Within MACE-MPA-0 (machine-learned potential), WCo3CuAl3 in P4mm, no. 99 (remark: without LO-TO splitting) is found to have a highest optical phonon frequency at Γ of 355 cm⁻¹.